First-principles data

Calculations on AuIn₃Sr₄N₄ [I4mm, No. 107] with rMS-RPBEl (remark: doubtful: it includes the strain energy of another functional's geometry) yield an energy of mixing from SrInN and SrAuN in the P4/nmm structure of -22.53 meV/atom.
With r²SCAN, we obtain for Zr₃Hf₂Sb₃ [P6₃/mcm, No. 193] a density of states within about 0.4 eV of the Fermi level of 0.789 states/eV per atom.
Calculations on a hafnium substitutional on scandium in ScSi₂TaO₈ [I-4, No. 82] (on 1 of 4 sublattice sites) with DSH yield a theoretical gap between filled and empty levels of 0.000 eV, a net spin moment of the cell of 1 μB and a largest spin moment on one atom of 0.137 μB.
Calculations on MnCaF₆ [R-3, No. 148] with PBEsol+DMFT yield a largest lasting moment of a d shell in the paramagnet of 2.948 μB and a largest instantaneous moment of a d shell of 3.096 μB.
With LDA, we obtain for a bismuth substitutional on zinc in wurtzite-stannite ZnCu₂SiS₄ (on 1 of 4 sublattice sites) a net spin moment of the cell of 1 μB and a largest spin moment on one atom of 0.483 μB.
Calculations on a (001)-oriented AgAu surface [Pmma, No. 51] (d_slab = 5.0 Å) with HSE06 (remark: doubtful) yield a work function of 5.00 eV.
With HSE06, we obtain for Mg5InY8Ga2 [P4/mmm] (middle pair) (remark: doubtful: it includes the strain energy of another functional's geometry) an interaction energy of the pair (negative for attraction) of 0.050 eV.
With r²SCAN, we obtain for a (110)-oriented ScRbO₂ surface [I-42d, No. 122] (d_slab = 6.3 Å) an ionization potential of 4.46 eV.
Calculations on a (110)-oriented Heusler AlPd₂Sc surface [Fm-3m, No. 225] (d_slab = 6.7 Å) with vdW-DF-cx (remark: doubtful: it includes the strain energy of another functional's geometry) yield a surface energy of 1.67 J/m².
Calculations on RbMnCl3 [P4/mbm] with PBEsol (remark: not the ground state) yield a volume of 24.8 Å³ per atom.
With r2SCAN+SOC, we obtain for a neutral scandium monovacancy in Zn₃Pt₂Sc [P6/mmm, No. 191] (36-atom supercell) a density of states within about 0.4 eV of the Fermi level of 0.449 states/eV per atom.
Calculations on a (11-20)-oriented ordered Hf₀.₅Ti₀.₅Pd₂Al surface [P-6m2, No. 187] (d_slab = 4.2 Å) with r2SCAN+D3(BJ) yield a work function of 4.55 eV.
Calculations on Pt₃YP [I4mm, No. 107] with r²SCAN yield a formation energy of -1.11 eV per atom.
With r²SCAN, we obtain for Cs2Ga2As2O [C2/m] a bulk modulus of 31 GPa.
Calculations on Lu substituting for Sc (site 1 of 3) in Sc5RuAu4 [P4/mmm] (5% Lu) with r²SCAN yield a lattice constant a of 3.341 Å, a lattice constant c of 16.86 Å, a mean distance from the doped site to its 8 nearest neighbours of 2.980 Å and a change in volume per atom of 0.488 %.
Calculations on a neutral platinum-on-palladium antisite (site 7 of 7) in Pd₁₃Pt₃ [Amm2, No. 38] (platinum-rich, 32 atoms/cell) with PET-OMat-S (machine-learned potential) yield a formation energy of -0.11 eV.
With PBEsol+DMFT, we obtain for a neutral chromium monovacancy in CrMnYSi₂ [I-4m2, No. 119] (25-atom supercell) a largest lasting moment of a d shell in the paramagnet of 2.770 μB and a largest instantaneous moment of a d shell of 3.133 μB.
Calculations on Zr12O3N [P312] with PBEsol yield a formation energy of -1.35 eV per atom.
Calculations on Zn₃BeSe₂S₂ [Cmm2, No. 35] with OFR2 yield a hole mass (harmonic mean over directions) of 0.429 m_e and an energy of mixing from BeZn3Se4 and BeZn3S4 in the P-43m structure of 10.30 meV/atom.
With PBEsol, we obtain for SnAlV₆ [Pm-3, No. 200] (remark: doubtful: the average over energy may be far from the value at the Fermi level itself, and can even change the other way) a density of states within about 0.4 eV of the Fermi level of 1.402 states/eV per atom.
With r²SCAN, we obtain for Ag₂CuSc₃Se₆ [P-31m, No. 162] a theoretical band gap of 0.76 eV.
With PET-OMat-S (machine-learned potential), we obtain for the (101) surface of Ta4FeZn [P4/mcc] (5.8 Å film) a surface energy of 2.37 J/m².
With r²SCAN, we obtain for a vanadium substitutional on hafnium in SnHfMg₂O₆ [R3, No. 146] (on 1 of 4 sublattice sites) a theoretical widest gap near the Fermi level of 2.397 eV and a theoretical gap between filled and empty levels of 0.000 eV.
Calculations on RuAgKCl₆ [P312, No. 149] with LDA yield a largest spin moment on one atom of 1.198 μB.
Calculations on Tl₅F₃Br₂ [C2/m, No. 12] with PBEsol yield a transverse speed of sound in a polycrystal of 0.774 km/s and an elastic Debye temperature of 85.52 K.
With r²SCAN, we obtain for PtPd₁₇Te₁₂ [Amm2, No. 38] a lattice constant a of 7.953 Å, a lattice constant b of 11.71 Å and a lattice constant c of 12.79 Å.
With HSE03, we obtain for a (11-20)-oriented NiSiP₂ surface [P3m1, No. 156] (d_slab = 6.9 Å) (remark: doubtful: it includes the strain energy of another functional's geometry) a surface energy of 1.00 J/m².
Calculations on a neutral Pd-on-Sb antisite (10-fold site) in Sr3Pd4Sb4 [Pmmm] (33-atom cell, from the pure elements) with PBEsol yield a formation energy of 1.62 eV.
Calculations on HgAg₂SiSe₃Te [Cm, No. 8] with r²SCAN yield a volume of 27.1 Å³ per atom.
With r²SCAN, we obtain for a neutral nitrogen monovacancy (site 2 of 4) in ordered YSc₀.₇₅In₀.₂₅N₂ [P2/m, No. 10] (32-atom supercell) a mean outward shift of the defect site's first shell of neighbours of 0.075 Å and a largest shift of a host atom of 0.132 Å.
Calculations on a (10-10)-oriented TlPdGd surface [P-62m, No. 189] (d_slab = 13.3 Å) with PBEsol yield a density of states within about 0.2 eV of the Fermi level of 0.903 states/eV per atom, a spin polarisation near the Fermi level of -21.93 % and a largest spin moment on one atom of 6.996 μB.
Calculations on a (110)-oriented AgLa₂Sr surface [P4mm, No. 99] (d_slab = 10.6 Å) with PBEsol yield a work function of 2.79 eV.